A full inhibitor layer of p-toluidine (bound by toluidine → C7H8N* + ½ H2) on clean Cu(111) surface (lateral cell area 1.48 nm², 4.0 molecules per square nanometre) was studied in optB88-vdW//r²SCAN+rVV10 (remark: r2SCAN+rVV10 missed its lab check on layers' densities and losses), where its mean ΔE_r per molecule equals -0.44 eV and its reaction energy for returning the most weakly bound molecule to the layer equals -0.74 eV.
Within optB88-vdW//r²SCAN+rVV10, a full inhibitor layer of CF3COOH (bound by CF3COOH + OH* → C2O2F3* + H2O) on a-SiO2 (4.1 OH/nm²) (lateral cell area 1.45 nm², 3.4 molecules per square nanometre) (remark: r2SCAN+rVV10 missed its lab check on layers' densities and losses; one patch of a glass that a learned potential made; the slab has a lower form) is found to have a mean ΔE_r per molecule of 0.04 eV and a reaction energy for returning the most weakly bound molecule to the layer of 0.16 eV.
A full inhibitor layer of ethanol (bound by EtOH → C2H5O* + ½ H2) on clean W(110) surface (lateral cell area 1.48 nm², 6.7 molecules per square nanometre) was studied in rev-vdW-DF2//r²SCAN+rVV10 (remark: r2SCAN+rVV10 missed its lab check on layers' densities and losses), where its mean ΔE_r per molecule equals -1.31 eV and its reaction energy for returning the most weakly bound molecule to the layer equals -0.90 eV.
Within ωB97M-V//r²SCAN+rVV10, a full inhibitor layer of butanoic acid (bound by nPrCOOH + OH* → C4H7O2* + H2O) on a-HfO2 (6.7 OH/nm²) (lateral cell area 1.19 nm², 5.0 molecules per square nanometre) (remark: r2SCAN+rVV10 missed its lab check on layers' densities and losses; one patch of a glass that a learned potential made) is found to have a mean ΔE_r per molecule of -0.73 eV and a reaction energy for returning the most weakly bound molecule to the layer of -0.24 eV.
A full inhibitor layer of butylphosphonic acid (bound by BuPO3H2 + OH* → PC4H10O3* + H2O) on amorphous WO3 with 4.1 OH/nm² (model of the native oxide on W) (lateral cell area 1.46 nm², 1.4 molecules per square nanometre) was studied in ωB97M-V//r²SCAN+rVV10 (remark: r2SCAN+rVV10 missed its lab check on layers' densities and losses; one more molecule would fit; one patch of a glass that a learned potential made), where its mean ΔE_r per molecule equals -1.16 eV and its reaction energy for returning the most weakly bound molecule to the layer equals -1.11 eV.
A full inhibitor layer of hexanethiol (bound by HexSH → C6H13S* + ½ H2) on clean TiN(100) (lateral cell area 1.78 nm², 5.6 molecules per square nanometre) was studied in optB88-vdW//r²SCAN+rVV10 (remark: r2SCAN+rVV10 missed its lab check on layers' densities and losses), where its mean ΔE_r per molecule equals -1.77 eV and its reaction energy for returning the most weakly bound molecule to the layer equals -1.83 eV.
Within optB88-vdW//r²SCAN+rVV10, a full inhibitor layer of methanesulfonic acid (bound by MeSO3H → CH3SO3* + ½ H2) on clean Mo(110) surface (lateral cell area 1.54 nm², 5.9 molecules per square nanometre) (remark: r2SCAN+rVV10 missed its lab check on layers' densities and losses) is found to have a mean ΔE_r per molecule of -2.41 eV and a reaction energy for returning the most weakly bound molecule to the layer of -1.75 eV.
A full inhibitor layer of butylamine (bound by BuNH2 → C4H11N*) on a-Si3N4 surface bearing 4.3 NH2 groups and 4.3 NH groups per nm² (lateral cell area 1.16 nm², 1.7 molecules per square nanometre) was studied in ωB97M-V//r²SCAN+rVV10 (remark: r2SCAN+rVV10 missed its lab check on layers' densities and losses; another form might fill its gaps; one patch of a glass that a learned potential made; sensitive to the site; the slab has a lower form), where its mean ΔE_r per molecule equals -0.81 eV and its reaction energy for returning the most weakly bound molecule to the layer equals -0.68 eV.
Within ωB97M-V//r²SCAN+rVV10, a full inhibitor layer of butylsilane (bound by SiH3(nBu) + H* → SiC4H11* + H2) on a-Al2O3 (7.2 OH/nm²) (lateral cell area 1.11 nm², 2.7 molecules per square nanometre) (remark: r2SCAN+rVV10 missed its lab check on layers' densities and losses; one patch of a glass that a learned potential made; sensitive to the site; the slab has a lower form) is found to have a mean ΔE_r per molecule of -1.48 eV and a reaction energy for returning the most weakly bound molecule to the layer of -1.24 eV.
A full inhibitor layer of butanal (bound by butanal → C4H7O* + H*) on bare TiSi2 (C54) (001) (lateral cell area 1.57 nm², 3.8 molecules per square nanometre) was studied in RPBE//r²SCAN+rVV10 (remark: r2SCAN+rVV10 missed its lab check on layers' densities and losses; the slab has a lower form), where its mean ΔE_r per molecule equals -0.01 eV and its reaction energy for returning the most weakly bound molecule to the layer equals 0.97 eV.
Within optB88-vdW//r²SCAN+rVV10, a full inhibitor layer of chlorotrimethylsilane (bound by SiMe3Cl → SiC3H8Cl* + ½ H2) on clean Ru(0001) surface (lateral cell area 1.57 nm², 1.9 molecules per square nanometre) (remark: r2SCAN+rVV10 missed its lab check on layers' densities and losses; a denser layer of further products may form; a molecule has in effect broken; another form might fill its gaps) is found to have a mean ΔE_r per molecule of -0.87 eV.
Within rev-vdW-DF2//r²SCAN+rVV10, a full inhibitor layer of aniline (bound by aniline + OH* → C6H6N* + H2O) on Cu2O(100) slab with 5.6 bridge-bonded OH per nm² (native Cu oxide model) (lateral cell area 1.43 nm², 4.2 molecules per square nanometre) (remark: r2SCAN+rVV10 missed its lab check on layers' densities and losses) is found to have a mean ΔE_r per molecule of -0.37 eV and a reaction energy for returning the most weakly bound molecule to the layer of -0.46 eV.
Within ωB97M-V//r²SCAN+rVV10, a full inhibitor layer of aniline (bound by aniline + OH* → C6H6N* + H2O) on a-Ta2O5 (4.7 OH/nm²) (lateral cell area 1.27 nm², 3.9 molecules per square nanometre) (remark: r2SCAN+rVV10 missed its lab check on layers' densities and losses; one patch of a glass that a learned potential made; the full layer is unfavourable at 200 °C and 100 Pa; the slab has a lower form) is found to have a mean ΔE_r per molecule of 0.06 eV and a reaction energy for returning the most weakly bound molecule to the layer of 0.26 eV.